Compound	Symmetry	Theory	Result
Y₄Ga₂N	I4/mmm	r2SCAN	density ρ 5.18 g/cm3; energy relative to the most stable decomposition products 83 meV atom⁻¹; atomization energy per atom 4.79 eV atom⁻¹; Fermi-level density of states 0.44 per eV per atom
Nb₁₆Co₁₆AlGe₁₂Si₃	I4̄3m	r2SCAN	density ρ 7.81 g/cm3; energy relative to the most stable decomposition products 38 meV atom⁻¹; atomization energy per atom 5.56 eV atom⁻¹; Fermi-level density of states 0.27 per eV per atom
CsYbGaSe₃	Cmcm	r2SCAN	density ρ 5.35 g/cm3; energy relative to the most stable decomposition products 37 meV atom⁻¹; atomization energy per atom 3.69 eV atom⁻¹; Fermi-level density of states 0.68 per eV per atom
NdYC	R-3m	rev-vdW-DF2	density ρ 5.71 g/cm3
Pd₅GeTe₂	I4/mmm	r2SCAN	density ρ 9.38 g/cm3; energy relative to the most stable decomposition products 224 meV atom⁻¹; atomization energy per atom 3.83 eV atom⁻¹; Fermi-level density of states 0.49 per eV per atom
LuMg₂ Laves phase	-	r2SCAN	density ρ 5.01 g/cm3; energy relative to the most stable decomposition products -13 meV atom⁻¹; atomization energy per atom 2.63 eV atom⁻¹; Fermi-level density of states 0.76 per eV per atom
Zr₆Ni₇Ga₁₆	Fm3̄m	r2SCAN	density ρ 7.76 g/cm3; energy relative to the most stable decomposition products 80 meV atom⁻¹; atomization energy per atom 4.37 eV atom⁻¹; Fermi-level density of states 0.36 per eV per atom
Mg₃Ni₄ScTi₈O₂₄	R3	r2SCAN	density ρ 4.54 g/cm3; energy relative to the most stable decomposition products 24 meV atom⁻¹; atomization energy per atom 6.23 eV atom⁻¹; Fermi-level density of states 0.28 per eV per atom
Sc₃Ni₇B₂	P6₃/mmc	r2SCAN	density ρ 6.59 g/cm3; energy relative to the most stable decomposition products -12 meV atom⁻¹; atomization energy per atom 5.30 eV atom⁻¹; Fermi-level density of states 0.48 per eV per atom
TaNi2Ru	P42/mmc	r2SCAN	density ρ 12.89 g/cm3; energy relative to the most stable decomposition products -9 meV atom⁻¹; atomization energy per atom 6.19 eV atom⁻¹; Fermi-level density of states 0.44 per eV per atom
zirconium monotelluride (ZrTe)	R3̄m	r2SCAN	density ρ 7.32 g/cm3; energy relative to the most stable decomposition products 42 meV atom⁻¹; atomization energy per atom 4.98 eV atom⁻¹; Fermi-level density of states 0.18 per eV per atom
GaGe₂Sb	I4̄2d	r²SCAN+rVV10	density ρ 5.44 g/cm3; energy relative to the most stable decomposition products 111 meV atom⁻¹; atomization energy per atom 3.48 eV atom⁻¹